{"compound": "MgIn2Se4", "space_group": "Fd-3m", "method": "r2SCAN+D3(BJ)", "atomic volume [Å³ per atom]": 26}
{"compound": "PdPt₃In₄", "space_group": "Im3̄m, cubic", "method": "GGA-PBEsol", "calculated VBM–CBM gap [eV]": 0.0}
{"compound": "In₃Ga₅Sb₅As₃", "space_group": "Pmm2, orthorhombic", "system": "(100) in-plane biaxial strain of +1.5%, no out-of-plane cell relaxation", "method": "r²SCAN", "E_strained − E_unstrained [meV per atom]": 4.905, "direction-averaged in-plane stress σip (positive for tension) [GPa]": 1.848}
{"compound": "TaMoIrRh", "space_group": "Pmmm, orthorhombic", "method": "LDA", "remark": "doubtful", "average vF [10⁵ m/s]": 5.771}
{"compound": "Mg₂PtPd₃", "space_group": "Cmmm, orthorhombic", "method": "GGA-PBEsol", "average DOS within approximately ±0.2 eV of the Fermi level [states/eV per atom]": 0.473, "Voigt–Reuss–Hill shear modulus [GPa]": 53.73, "Young's modulus (Voigt–Reuss–Hill average) [GPa]": 143.3, "polycrystalline Poisson's ratio ν (Hill average)": 0.334, "vL (polycrystal) [km/s]": 4.578, "transverse sound velocity vt of the polycrystalline aggregate [km/s]": 2.288}
{"compound": "Rb₃MnO₄", "space_group": "I4̄2m, tetragonal", "system": "under 0.5 GPa", "method": "PBEsol+U", "highest spin moment of any atom [Bohr magnetons]": 1.921}
{"compound": "In₃GaSe₃S", "space_group": "R3m, rhombohedral", "system": "shear strain of +1.2% between the [112̄0] and [0001] directions", "method": "rev-vdW-DF2", "E_strained − E_unstrained [meV per atom]": 0.124, "shear stress [GPa]": 0.117}
{"compound": "Ge6SnSSe6", "space_group": "R3m", "method": "MACE-MPA-0 (machine-learned potential)", "Voigt–Reuss–Hill shear modulus [GPa]": 13.72, "Young's modulus (Voigt–Reuss–Hill average) [GPa]": 35.60, "stiffness matrix element C11 [GPa]": 76.81, "stiffness matrix element C12 [GPa]": 24.33, "stiffness matrix element C13 [GPa]": 23.83, "stiffness matrix element C33 [GPa]": 23.01}